Simulation summary

Task: estimate the DFT-r2SCAN result for a Zn atom (bonded to 4 O; 3.37 Å from the defect) at an O vacancy holding one H (charge -1; as H on metal; the missing O was bonded to 2 In and 2 Zn; nearest metals Zn at 1.8 Å, Zn at 2.0 Å, In at 2.3 Å, In at 2.7 Å and Zn at 3.4 Å) in amorphous InZnO_x (In/Zn = 1/5) (remark: not checked against measurements; a learned potential made the glass; it may ionize in a larger cell; metals trap two of the electrons, and in HSE06 such forms are almost never as stable as charge +1; without the cell's charged background, about 0.2 eV higher per unit of positive charge; with the core hole its sign may differ).
Answer: initial-state Zn 1s core-level binding energy shift relative to the Zn average in the defect-free film 0.01 eV and initial-state chemical shift of the Zn 1s XPS binding energy from the same atom's defect-free value 0.04 eV

Task: estimate the DFT-r2SCAN result for a Zn atom (bonded to 4 O; 2.32 Å from the defect) at interstitial H (charge +1; as a hydroxyl; nearest metals Ga at 2.2 Å, Zn at 2.3 Å, Zn at 2.3 Å, Zn at 2.7 Å and Zn at 2.8 Å) in amorphous InGaZnO_x (In/Ga/Zn molar ratio 1/3/6) (remark: not checked against measurements; a learned potential made the glass; includes a lasting rearrangement of the glass; without the cell's charged background, about 0.2 eV higher per unit of positive charge; with the core hole its sign may differ).
Answer: initial-state Zn 1s core-level binding energy shift relative to the Zn average in the defect-free film -0.04 eV and initial-state chemical shift of the Zn 1s XPS binding energy from the same atom's defect-free value 0.22 eV

Q: What does DFT-r2SCAN give for a Zn atom (bonded to 4 O; 3.84 Å from the defect) at an O vacancy holding one H (charge -1; as H on metal; the missing O was bonded to 1 Ga and 2 Zn; nearest metals Zn at 1.3 Å, Zn at 2.0 Å, Ga at 2.7 Å, Ga at 3.2 Å and Ga at 3.4 Å) in amorphous GaZnO_x (Ga/Zn = 1/2) (remark: not checked against measurements; a learned potential made the glass; metals trap two of the electrons, and in HSE06 such forms are almost never as stable as charge +1; without the cell's charged background, about 0.2 eV higher per unit of positive charge; with the core hole its sign may differ)?
A: The initial-state Zn 1s core-level binding energy shift relative to the Zn average in the defect-free film is -0.43 eV and the initial-state chemical shift of the Zn 1s XPS binding energy from the same atom's defect-free value is -0.10 eV.

Task: estimate the DFT-r2SCAN result for a Zn atom (bonded to 4 O; 2.71 Å from the defect) at an O vacancy holding two H (charge +2; as one H on metal and a hydroxyl; the missing O was bonded to 3 In and 1 Zn; nearest metals In at 2.1 Å, In at 2.1 Å, Zn at 2.5 Å, In at 2.6 Å and Zn at 3.2 Å) in amorphous InGaZnO_x (In/Ga/Zn molar ratio 2/1/3) (remark: not checked against measurements; a learned potential made the glass; without the cell's charged background, about 0.2 eV higher per unit of positive charge; with the core hole its sign may differ).
Answer: initial-state Zn 1s core-level binding energy shift relative to the Zn average in the defect-free film -0.05 eV and initial-state chemical shift of the Zn 1s XPS binding energy from the same atom's defect-free value 0.14 eV

Q: What does DFT-r2SCAN give for a Zn atom (bonded to 4 O; 2.51 Å from the defect) at an O vacancy holding one H (charge -1; as H on metal; the missing O was bonded to 1 In and 2 Zn; nearest metals Zn at 1.6 Å, Zn at 1.8 Å, In at 1.8 Å, In at 2.8 Å and Zn at 2.8 Å) in amorphous In-Ga-Zn oxide (In:Ga:Zn = 1:1:4) (remark: not checked against measurements; a learned potential made the glass; metals trap two of the electrons, and in HSE06 such forms are almost never as stable as charge +1; without the cell's charged background, about 0.2 eV higher per unit of positive charge; with the core hole its sign may differ)?
A: The initial-state Zn 1s core-level binding energy shift relative to the Zn average in the defect-free film is 0.01 eV and the initial-state chemical shift of the Zn 1s XPS binding energy from the same atom's defect-free value is -0.02 eV.

Task: estimate the DFT-r2SCAN result for a Zn atom (bonded to 4 O; 3.09 Å from the defect) at an O vacancy with one H 2.4 Å away (charge -1; as H on metal; the missing O was bonded to 1 Ga and 2 Zn; the metals nearest to the vacant site are Zn at 1.5 Å, Ga at 1.6 Å, Zn at 1.6 Å, Zn at 3.5 Å and Ga at 3.6 Å) in low-density a-InGaZnO$_4$ model with ρ = 5.24 g·cm⁻³ (remark: not checked against measurements; a learned potential made the glass; metals trap two of the electrons, and in HSE06 such forms are almost never as stable as charge +1; without the cell's charged background, about 0.2 eV higher per unit of positive charge; with the core hole its sign may differ).
Answer: initial-state Zn 1s core-level binding energy shift relative to the Zn average in the defect-free film -0.22 eV and initial-state chemical shift of the Zn 1s XPS binding energy from the same atom's defect-free value 0.08 eV

Q: What does DFT-r2SCAN give for a Zn atom (bonded to 4 O; 3.99 Å from the defect) at interstitial H (charge -1; as H on metal; nearest metals Zn at 1.6 Å, In at 1.8 Å, Zn at 2.3 Å, Zn at 3.3 Å and In at 3.4 Å) in amorphous In-Zn oxide (In:Zn = 1:2) (remark: not checked against measurements; a learned potential made the glass; usually not the lowest form at this charge; without the cell's charged background, about 0.2 eV higher per unit of positive charge; with the core hole its sign may differ)?
A: The initial-state Zn 1s core-level binding energy shift relative to the Zn average in the defect-free film is 0.14 eV and the initial-state chemical shift of the Zn 1s XPS binding energy from the same atom's defect-free value is 0.09 eV.

Q: What does DFT-r2SCAN give for a Zn atom (bonded to 4 O; to 5 O without the defect; 2.28 Å from the defect) at an O vacancy (charge +2; the missing O was bonded to 2 Ga and 2 Zn; nearest metals Ga at 1.9 Å, Zn at 2.2 Å, Zn at 2.3 Å, Ga at 3.3 Å and Zn at 3.6 Å) in amorphous GaZnO_x (Ga/Zn = 1/1) (remark: not checked against measurements; a learned potential made the glass; includes a lasting rearrangement of the glass; without the cell's charged background, about 0.2 eV higher per unit of positive charge; with the core hole its sign may differ)?
A: The initial-state Zn 1s core-level binding energy shift relative to the Zn average in the defect-free film is 0.08 eV and the initial-state chemical shift of the Zn 1s XPS binding energy from the same atom's defect-free value is 0.30 eV.

Q: What does DFT-r2SCAN give for a Zn atom (bonded to 4 O; 1.72 Å from the defect) at an O vacancy (charge +2; the missing O was bonded to 1 Ga and 3 Zn; nearest metals Zn at 1.7 Å, Zn at 2.4 Å, Ga at 2.4 Å, Zn at 3.0 Å and Ga at 3.3 Å) in amorphous InGaZnO_x (In/Ga/Zn molar ratio 1/1/2) (remark: not checked against measurements; a learned potential made the glass; includes a lasting rearrangement of the glass; without the cell's charged background, about 0.2 eV higher per unit of positive charge; with the core hole its sign may differ)?
A: The initial-state Zn 1s core-level binding energy shift relative to the Zn average in the defect-free film is 0.17 eV and the initial-state chemical shift of the Zn 1s XPS binding energy from the same atom's defect-free value is 0.04 eV.

Task: estimate the DFT-r2SCAN result for a Zn atom (bonded to 4 O; 3.61 Å from the defect) at an O vacancy holding two H (charge +2; as one H on metal and a hydroxyl; the missing O was bonded to 1 Ga and 3 Zn; nearest metals Ga at 1.7 Å, Zn at 2.1 Å, Zn at 2.1 Å, Zn at 2.3 Å and Zn at 3.4 Å) in amorphous Ga-Zn oxide (Ga:Zn = 1:5) (remark: not checked against measurements; a learned potential made the glass; without the cell's charged background, about 0.2 eV higher per unit of positive charge; with the core hole its sign may differ).
Answer: initial-state Zn 1s core-level binding energy shift relative to the Zn average in the defect-free film -0.18 eV and initial-state chemical shift of the Zn 1s XPS binding energy from the same atom's defect-free value 0.03 eV

Task: estimate the DFT-r2SCAN result for a Zn atom (bonded to 4 O; 3.21 Å from the defect) at an O vacancy holding one H (charge -1; as H on metal; the missing O was bonded to 2 In and 1 Zn; nearest metals Zn at 1.9 Å, In at 2.1 Å, In at 2.2 Å, Zn at 2.6 Å and Zn at 2.9 Å) in amorphous InZnO_x (In/Zn = 1/3) (remark: not checked against measurements; a learned potential made the glass; it may ionize in a larger cell; metals trap two of the electrons, and in HSE06 such forms are almost never as stable as charge +1; without the cell's charged background, about 0.2 eV higher per unit of positive charge; with the core hole its sign may differ).
Answer: initial-state Zn 1s core-level binding energy shift relative to the Zn average in the defect-free film -0.12 eV and initial-state chemical shift of the Zn 1s XPS binding energy from the same atom's defect-free value 0.03 eV